When Si–O bond cleavage in Si(OH)F2-OH by H3PO4 with H3O⁺ in aqueous solution (reactants plus 3 explicit H2O, preformed etchant complex conc. 1 M, associative mechanism) is calculated with ωB97M-V/SMD//B3LYP-D4 (remark: this method missed its lab check), the electronic energy change on forming the reactant complex from the isolated reactants is -46.6 kJ mol⁻¹, the relative electronic energy of TS1 (Si–O bond forming, separated reactants = 0) is -28.6 kJ mol⁻¹, the electronic energy ΔE of the first intermediate (an adduct) with the separated reactants as zero is -56.6 kJ mol⁻¹, the ΔE(TS2, H transfer) relative to separated reactants is -27.8 kJ mol⁻¹, the electronic energy of the adduct intermediate IM2 with respect to the separated reactants is -37.5 kJ mol⁻¹ and the ΔE_el of the Si–O bond-breaking transition state TS3 vs. separated reactants is -31.7 kJ mol⁻¹.
We ran HSE06 band edges on the r²SCAN+rVV10 line-up on a short-circuited Re(0001)/HfO2(111)/Re(0001) capacitor with a polar Pca2_1 film (monodomain layer 6 cation planes thick, abrupt junctions, hcp Re strained to be commensurate with it, P taken as the difference from cubic fluorite) (remark: this method missed its lab check) and found that its Φ_n (P pointing away from the interface) is 2.34 eV, its n-type Schottky barrier with polarisation pointing towards the interface is 2.54 eV, its hole Schottky barrier height with polarization pointing away from the interface is 3.77 eV and its E_F − E_V at the interface that the polarisation points towards is 3.57 eV.
When Hf(Al)–Ga(Al) in α-aluminium oxide (charge 0, spin 1/2, about C3 symmetry, nucleus: Al with 6 O at 1.84 to 1.99 Å, 3.37 Å from the atom with the most spin, mean of 3 alike) is calculated with r²SCAN on HSE06 geometries (remark: this charge is never the stable one; the isotropic part lacks core polarization), the a_iso(²⁷Al) is 4.24 MHz and the axial part b of the aluminum-27 hyperfine interaction (A∥ = A_iso + 2b) is 0.45 MHz.
When an O atom (in C10H24N3O3W; bonded to 2 O) of the adsorbed product of the step O-W(NtBu)2(NMe2)* + O3 → O-W(NtBu)2(NMeCH2-OOOH)* (earlier: W(NtBu)2(NMe2)2 binds at O-H and loses NMe2 as HNMe2) on α-cristobalite SiO2(101) with 4.9 single silanols per nm² (coverage 0.61 per nm²) is calculated with r²SCAN ΔSCF on r²SCAN+rVV10 geometries (remark: not checked against measurements; the product may have lower forms; less sure, as electrons probably drifted into a level that the hole pulls down), the O 1s BE shift relative to gas-phase O3, O bonded to 2 O is -6.50 eV and the ΔE_FS, final-state contribution to the O 1s BE shift relative to O bonded to 2 O in gaseous O3 is -2.29 eV.
We ran r2SCAN on interstitial Co in low-density vitreous SiO2 (q = 0, mean over supercells) (remark: the glass is a bond-switching model; an electronic state is unsure) and found that its atoms-in-molecules charge of Co at the migration TS is 0.21 e, its M_tot at the migration TS is 2 μB, its first-neighbor distance of Co at the saddle point for migration is 2.21 Å and its deformation energy of the glass at the diffusion transition state is 0.26 eV.
When an O atom (bonded to 3 In and 1 Ga at 1.94 to 2.22 Å) in amorphous InGaO_x (In/Ga = 3/1) (melt-quench model no. 5, without defects) is calculated with r2SCAN (remark: such values missed their lab check; a learned potential made the glass), the ¹⁷O quadrupole coupling constant (C_Q) is -1.52 MHz and the quadrupolar asymmetry is 0.15.
We ran binary-encounter-Bethe (BEB) theory on G0W0 levels//ωB97X-D3(BJ) on gaseous TeEtF (name: ethylfluorotellurium) (remark: not checked against measurements) and found that its total cross section for ionization by electron impact at 10 eV is 0.483 Å², its total cross section for ionization by electron impact at 12 eV is 1.14 Å², its total cross section for ionization by electron impact at 15 eV is 2.34 Å², its total cross section for ionization by electron impact at 20 eV is 4.95 Å², its total cross section for ionization by electron impact at 30 eV is 8.67 Å² and its total cross section for ionization by electron impact at 50 eV is 11.5 Å².
When the point defect V(O) in zircon (ZrSiO4) (total magnetic moment 0 μB for q = +2 and 1 μB for q = +1) is calculated with DD-r²SCAN (remark: one charge is never the lowest (negative U); such values missed their lab check), the E_rel (q = +2, from the q = +1 geometry) is 2.75 eV and the E_rel (q = +1, from the q = +2 geometry) is 1.76 eV.
When RP Ba3Hf2O7 (I4/mmm phase under +2% (001) epitaxial strain, Ruddlesden-Popper aristotype axes chosen so that a ≤ b) is calculated with r²SCAN+rVV10 (remark: this method missed its lab check; functionals give different space groups; r2SCAN+rVV10 missed a lab check of how strain shifts anatase's soft mode), the ratio of the soft-mode dielectric strength to the ionic permittivity along a is 0.56 and the ratio of the soft-mode dielectric strength to the ionic permittivity along b is 0.56.
We ran r2SCAN on a Ga atom (bonded to 4 O at 1.79 to 1.89 Å) in amorphous InGaO_x (In/Ga = 1/2) (melt-quench model no. 3, without defects) (remark: such values missed their lab check; a learned potential made the glass) and found that its ⁷¹Ga QCC (C_Q) is -16.6 MHz and its quadrupolar asymmetry is 0.35.
We ran r2SCAN on the point defect Ag(Zn) in zinc-blende ZnSe (total magnetic moment 1 μB for q = 0 and 0 μB for q = -1) (remark: from an extrapolated curve; such barriers missed their lab check, and real ones can be far lower) and found that its classical hole-capture energy barrier from the crossing of the configuration-coordinate curves, initial charge -1 is 0.10 eV.
When a Zn atom (bonded to 4 O; to 3 O without the defect; 2.88 Å from the defect) at an O vacancy holding one H (charge -1; as H on metal; the missing O was bonded to 1 In and 3 Zn; nearest metals Zn at 1.7 Å, Zn at 1.9 Å, In at 2.1 Å, Zn at 2.6 Å and Zn at 2.9 Å) in amorphous InZnO_x (In/Zn = 1/5) is calculated with HSE06 on r²SCAN geometries (remark: such values missed their lab check; a learned potential made the glass; it may ionize in a larger cell; metals trap two of the electrons, and in HSE06 such forms are almost never as stable as charge +1), the nuclear quadrupole coupling constant C_Q of ⁶⁷Zn is 14.8 MHz.